gaseous BrO2⁻, singlet, anion of: bromine dioxide by ωB97X-D3(BJ) -> Br-O distance (center to ligand) 1.704 Å, O-Br-O angle 111 degrees